Formula; Symmetry; System; Method; Density of states within about 0.4 eV of the Fermi level [states/eV per atom]; Spin polarisation near the Fermi level [%]; Net spin moment of the cell [μB]; Largest spin moment on one atom [μB]
TiV₃O₈; No. 10; Sc substitutional on vanadium (Sc_V) (site 2 of 2), 8.33% Sc-doped; PBEsol; 0.407; 78.94; 9.999; 0.854